Calculated properties

compound  space group  case  functional  remark  isotropic component of the ⁹¹Zr hyperfine tensor [MHz]
HfZrO4  Pc  N on O's site next to N on O's site, polar orthorhombic phase, Hf and Zr in alternate (001) planes, charge -1, spin 1/2, on the O site with 2 Hf and 1 Zr at a mean 2.11 Å and the O site with 2 Hf and 2 Zr at a mean 2.19 Å, about C1 symmetry, nucleus: Zr with 5 O at 2.06 to 2.29 Å and 2 N at 2.09 to 2.21 Å, 2.21 Å from the atom with the most spin  hybrid DFT (HSE06)  this charge is never the stable one; the isotropic part is numerically unsure by about 3 MHz; the isotropic part lacks core polarization  14.1
monoclinic ZrO2  P2_1/c, No. 14  Zr-site Nb adjacent to O-site C, charge 0, spin 1/2, on the O site with 4 Zr at a mean 2.21 Å, about C1 symmetry, nucleus: Zr with 6 O at 2.04 to 2.29 Å and 1 C at 2.38 Å, 2.38 Å from the atom with the most spin  r2SCAN on HSE06 geometries  hardly checked against measurements for such a metal; this charge is never the stable one; the isotropic part is numerically unsure by about 3 MHz; the isotropic part lacks core polarization; in a test radical the isotropic part was over 25% off the all-electron value  -48.3